Within HSE06 on r2SCAN geometries, F-43m InAs with [Sn_As] = 1.1×10²¹ cm⁻³ (6.25% of As sites) (without spin-orbit coupling, r2SCAN+rVV10 cell size and shape kept as before doping, periodically spaced neutral dopants) (remark: not checked against measurements) is found to have a dopant scattering potential for holes (rms matrix element times cell volume, between states 0.73 Å⁻¹ apart and 0.26 eV from the band edge) of 200 eV Å³.

N_O near the SiO2/Al0.25Ga0.75N heterointerface on the polar faces (interface 2 between Al0.25Ga0.75N (N face, (000-1)) and amorphous SiO2, 2.5 Å into the SiO2, 2 Si nearest neighbours) was studied in TASK (remark: one site in one model; includes a wider rearrangement of the stack; not converged with the cell's size; the same calculation in HSE06 missed its lab check), where its effective correlation energy U (charge +2) equals -0.32 eV and its effective correlation energy U (charge +1) equals 0.15 eV.